First-principles data

Formula & Space group & System & Theory & Remark & Result \\
\hline
huanzalaite (MgWO₄) & - & - & DFT-PBEsol & doubtful & reciprocal of the direction-averaged inverse hole effective mass 2.444 mₑ \\
C₂H₆Zn & #14 & at 8 GPa & r²SCAN+rVV10 & - & reciprocal of the direction-averaged inverse hole effective mass 1.335 mₑ \\
C₅FeO₅ & #15 & - & r²SCAN+D3(BJ) & doubtful & reciprocal of the direction-averaged inverse hole effective mass 6.350 mₑ \\
SnHg₃S₄ & #215 & +2% biaxial strain in the (001) plane & DFT-r2SCAN & doubtful & reciprocal of the direction-averaged inverse hole effective mass 1.099 mₑ \\
InAl4As4Sb & I-4m2 & +0.8% biaxial strain in the (001) plane & TASK & - & reciprocal of the direction-averaged inverse hole effective mass 0.269 mₑ \\
Ba₃CdO₄ & #65 & on the lattice of Ba3SrO4 & MGGAC & doubtful & reciprocal of the direction-averaged inverse hole effective mass 1.063 mₑ \\
ordered Hg₀.₂Zn₀.₈Te & #160 & - & DFT-PBEsol & - & reciprocal of the direction-averaged inverse hole effective mass 0.149 mₑ \\
Ga₃Al₅PAs₇ & #6 & on the lattice of In3Al5PAs7 & DFT-r2SCAN & - & reciprocal of the direction-averaged inverse hole effective mass 0.186 mₑ; median of the energy distribution of optical transitions 4.369 eV \\
Pb3GeSe4 & C2/m & - & r²SCAN+rVV10 & doubtful: the gap is so narrow that the bands may be inverted & reciprocal of the direction-averaged inverse hole effective mass 0.381 mₑ \\
LaYAl₂O₆ & #164 & - & DFT-r2SCAN & - & reciprocal of the direction-averaged inverse hole effective mass 1.773 mₑ; median of the energy distribution of optical transitions 10.56 eV \\
CuCNTe & #186 & - & DFT-PBEsol & - & reciprocal of the direction-averaged inverse hole effective mass 0.343 mₑ; Hill-averaged shear modulus G_H 14.24 GPa; E_VRH 38.45 GPa; stiffness matrix element C11 52.23 GPa; stiffness matrix element C12 28.78 GPa \\
YSc₂AlN₄ & #8 & - & optB88-vdW & - & reciprocal of the direction-averaged inverse hole effective mass 0.489 mₑ \\
CBr₄ phase II & - & at 6 GPa & r²SCAN+rVV10 & - & reciprocal of the direction-averaged inverse hole effective mass 1.065 mₑ \\
SrCu2O2 & I41/amd & +2% biaxial strain in the (100) plane, other dimensions held & DFT-r2SCAN & - & reciprocal of the direction-averaged inverse hole effective mass 0.866 mₑ; strain-induced change in total energy 7.404 meV/atom; average in-plane stress (σ_xx + σ_yy)/2 (tensile > 0) 4.131 GPa \\
HgTl2PbBr4 & C2/m & - & MVS & - & reciprocal of the direction-averaged inverse hole effective mass 0.478 mₑ \\
Bi₂ScSbTe₆ & #6 & - & r²SCAN+rVV10 & - & reciprocal of the direction-averaged inverse hole effective mass 0.220 mₑ \\
Al₈PAs₃Sb₄ & #5 & +1.5% uniaxial strain along [010], other dimensions held & DFT-r2SCAN & - & reciprocal of the direction-averaged inverse hole effective mass 0.243 mₑ; strain-induced change in total energy 1.792 meV/atom; σ (uniaxial, tension positive) 1.497 GPa \\
C₁₄H₈Se₂ & #61 & at 4 GPa & rVV10 & - & reciprocal of the direction-averaged inverse hole effective mass 1.008 mₑ \\
Ca₂ZnGe₂O₇ & #113 & - & DFT-r2SCAN & doubtful & reciprocal of the direction-averaged inverse hole effective mass 1.334 mₑ \\
AlAsSiS & #156 & -0.5% biaxial strain in the (0001) plane & optB88-vdW & - & reciprocal of the direction-averaged inverse hole effective mass 0.551 mₑ \\
Sr₂Y₂O₅ & #123 & - & v2-sregTM & doubtful & reciprocal of the direction-averaged inverse hole effective mass 1.293 mₑ \\
alpha-cristobalite GeO₂ & #92 & - & GLLB-SC & - & reciprocal of the direction-averaged inverse hole effective mass 3.239 mₑ \\
CoPO & #198 & - & DFT-PBEsol & - & reciprocal of the direction-averaged inverse hole effective mass 2.078 mₑ; Hill-averaged shear modulus G_H 111.6 GPa; E_VRH 280.9 GPa; stiffness matrix element C11 421.8 GPa; stiffness matrix element C12 79.93 GPa \\
Sc₂In₂AlN₅ & #160 & R3m order with 12% unlike pairs & DFT-r2SCAN & - & reciprocal of the direction-averaged inverse hole effective mass 0.630 mₑ; energy relative to the R3̄m ordering with 0% unlike pairs 5.544 meV/atom \\